formula & space group & case & functional & remark & result & experiment \\
\hline
Au1 Bi1 Ca1 & P4/nmm & - & PET-OMat-S (machine-learned potential) & - & B_0 39 GPa & - \\
CuHgScTe3 & Cm & - & PBEsol & doubtful & average electron effective mass 0.80 m_0 & - \\
PdPt3Ge8 & Pm-3m & - & SevenNet-l3i5 (machine-learned potential) & - & B_0 94 GPa & - \\
Na1 O5 P1 Zr1 & C2/c & +3.6% equibiaxial strain in (001), other strain components zero & r²SCAN & - & median optical excitation energy 10.00 eV; ΔE vs. the undeformed cell 20.27 meV per atom; average in-plane stress (tensile positive) 7.012 GPa & - \\
Co3 Ni4 & I4/mmm & +2.4% strain applied along the [001] axis & PBEsol & - & N(E) within ~0.2 eV of E_F 1.097 states/eV per atom; DOS spin polarization near E_F -71.39 %; maximum spin magnetic moment on a single atom 1.672 Bohr magnetons; ΔE vs. the undeformed cell 3.695 meV per atom; uniaxial stress σ (positive in tension) 5.095 GPa & - \\
Cs2HI & P4/mbm & +1% biaxial strain in the (001) plane & r²SCAN & without LO-TO splitting & highest phonon wavenumber at q = 0 (without LO–TO splitting) 603 cm-1 & - \\
Ni3HgAl2 & P4/mmm & - & PET-OMat-S (machine-learned potential) & - & lowest optical phonon frequency at Γ (imaginary shown as negative) 72.57 cm-1 & - \\
Ni & - & [111] axis strained by +1.5%, remaining dimensions unchanged & PBEsol & - & net magnetic moment μ 0.6 μ_B/atom & unstrained Ni (Fm-3m): saturation moment per atom 0.606 μB (at absolute zero) \\